Calculated properties

formula & system & method & remark & result \\
\hline
WSe2 multilayer with 3 layers ordered AbA, CaC, AbA from bottom to top & site letters run upward through the stack, cations lowercase and anions uppercase & optB86b-vdW & not checked against measurements & valence band maximum with respect to the top-surface vacuum level -5.131 eV; conduction band minimum relative to the top vacuum level -3.929 eV \\
5-layer stack of MoS2 in AbA CaC AbA BcB CaC stacking & site letters run upward through the stack, cations lowercase and anions uppercase & rev-vdW-DF2 with spin-orbit coupling & not checked against measurements & zone-center VBM energy with the top-side vacuum level set to zero -5.619 eV; layer 1 contribution to the VBM (layers counted from the bottom) 1 %; layer 2 contribution to the VBM (layers counted from the bottom) 8 %; layer 3 contribution to the VBM (layers counted from the bottom) 28 %; layer 4 contribution to the VBM (layers counted from the bottom) 46 %; layer 5 contribution to the VBM (layers counted from the bottom) 18 % \\
AbA BaB AbA BaB AbA-stacked 5-layer WS2 & site letters run upward through the stack, cations lowercase and anions uppercase & rev-vdW-DF2 & not checked against measurements & valence band maximum with respect to the top-surface vacuum level -5.373 eV; conduction band minimum relative to the top vacuum level -4.316 eV \\